compound, system, theory, remark, result
the gas-phase oxygen transfer MoO2F2 + CO → MoOF2 + CO2, -, transition-state theory with Eckart tunneling on ωB97M-V//ωB97X-D3(BJ), "this method missed its lab check on rates; needs a change of spin, so may be far slower", log10 of the high-pressure rate constant k_∞ (cm³ molecule⁻¹ s⁻¹) on the singlet potential energy surface at T = 100 °C -31.2; log10 of the high-pressure rate constant k_∞ (cm³ molecule⁻¹ s⁻¹) on the singlet potential energy surface at T = 200 °C -27.4; log10 of the high-pressure rate constant k_∞ (cm³ molecule⁻¹ s⁻¹) on the singlet potential energy surface at T = 300 °C -25.0; log10 of the high-pressure rate constant k_∞ (cm³ molecule⁻¹ s⁻¹) on the singlet potential energy surface at T = 400 °C -23.2
gas-phase abstraction Ru(EtCp)(dmpd) + OH → Ru(cyclo[C(CH2CH2)CHCHCHCH])(dmpd) + H2O, "dmpd: 2,4-dimethylpentadienyl", transition-state theory with Eckart tunneling on r2SCAN-D4//ωB97X-D3(BJ), "not checked against measurements; overstated, as the saddle lies below the reactants; the pair may be trapped as a complex", log10 of the bimolecular rate constant in cm³/(molecule·s) at 100 °C (high-pressure limit) -9.3; log10 of the bimolecular rate constant in cm³/(molecule·s) at 200 °C (high-pressure limit) -9.5; log10 of the bimolecular rate constant in cm³/(molecule·s) at 300 °C (high-pressure limit) -10.0; log10 of the bimolecular rate constant in cm³/(molecule·s) at 400 °C (high-pressure limit) -10.5
reaction Nb(CH3O)5(g) + Si2H6(g) → Nb(CH3O)4(SiH3)(g) + SiH3OCH3(g), -, transition-state theory with Eckart tunneling on PBE0-D3(BJ)//ωB97X-D3(BJ), not checked against measurements, log10 of the bimolecular rate constant in cm³/(molecule·s) at 100 °C (high-pressure limit) -26.6; log10 of the bimolecular rate constant in cm³/(molecule·s) at 200 °C (high-pressure limit) -24.3; log10 of the bimolecular rate constant in cm³/(molecule·s) at 300 °C (high-pressure limit) -22.8; log10 of the bimolecular rate constant in cm³/(molecule·s) at 400 °C (high-pressure limit) -21.7
gas-phase reaction CoCp2 + Si(NH2)4 → Co(NHSi(NH2)3)Cp + CpH, second reactant: a molecular model of an amino group; surface modeled: silicon nitride, transition-state theory with Eckart tunneling on r2SCAN-D4//ωB97X-D3(BJ), "not checked against measurements; another of the model's groups binds in the highest saddle, which may lie too low; needs a change of spin, so may be far slower", lg(k/cm³ molecule⁻¹ s⁻¹) for reaction on the quartet spin surface at 100 °C and p → ∞ -30.6; lg(k/cm³ molecule⁻¹ s⁻¹) for reaction on the quartet spin surface at 200 °C and p → ∞ -27.1; lg(k/cm³ molecule⁻¹ s⁻¹) for reaction on the quartet spin surface at 300 °C and p → ∞ -24.8; lg(k/cm³ molecule⁻¹ s⁻¹) for reaction on the quartet spin surface at 400 °C and p → ∞ -23.2
the gas-phase protolysis WH2Cp2 + N2H4 → WH2(NH2NH)Cp + CpH, -, transition-state theory with Eckart tunneling on r2SCAN-D4//ωB97X-D3(BJ), the same calculation in ωB97M-V missed its lab check on rates, log10 of the bimolecular rate constant in cm³/(molecule·s) at 100 °C (high-pressure limit) -32.4; log10 of the bimolecular rate constant in cm³/(molecule·s) at 200 °C (high-pressure limit) -28.6; log10 of the bimolecular rate constant in cm³/(molecule·s) at 300 °C (high-pressure limit) -26.1; log10 of the bimolecular rate constant in cm³/(molecule·s) at 400 °C (high-pressure limit) -24.3
gas-phase addition reaction of WO2Cl2 with H2O giving WO(OH)2Cl2, -, transition-state theory with Eckart tunneling on r2SCAN-D4//ωB97X-D3(BJ), not checked against measurements; may be far slower at low pressure, log10 of the bimolecular rate constant in cm³/(molecule·s) at 100 °C (high-pressure limit) -18.1; log10 of the bimolecular rate constant in cm³/(molecule·s) at 200 °C (high-pressure limit) -17.2; log10 of the bimolecular rate constant in cm³/(molecule·s) at 300 °C (high-pressure limit) -16.6; log10 of the bimolecular rate constant in cm³/(molecule·s) at 400 °C (high-pressure limit) -16.2
MoOCl3 + HI → MoOCl2I + HCl (gas-phase protonolysis), -, transition-state theory with Eckart tunneling on PBE0-D3(BJ)//ωB97X-D3(BJ), the same calculation in ωB97M-V missed its lab check on rates, log10 of the bimolecular rate constant in cm³/(molecule·s) at 100 °C (high-pressure limit) -11.9; log10 of the bimolecular rate constant in cm³/(molecule·s) at 200 °C (high-pressure limit) -12.2; log10 of the bimolecular rate constant in cm³/(molecule·s) at 300 °C (high-pressure limit) -12.4; log10 of the bimolecular rate constant in cm³/(molecule·s) at 400 °C (high-pressure limit) -12.5
gas-phase silylation Rh(cod)Cp + SiH4 → Rh(SiH3)(cod) + CpH, "cod: 1,5-cyclooctadiene", transition-state theory with Eckart tunneling on ωB97M-V//ωB97X-D3(BJ), not checked against measurements; one step's saddle wasn't found in DFT, log10 of the bimolecular rate constant in cm³/(molecule·s) at 100 °C (high-pressure limit) -33.8; log10 of the bimolecular rate constant in cm³/(molecule·s) at 200 °C (high-pressure limit) -29.4; log10 of the bimolecular rate constant in cm³/(molecule·s) at 300 °C (high-pressure limit) -26.5; log10 of the bimolecular rate constant in cm³/(molecule·s) at 400 °C (high-pressure limit) -24.4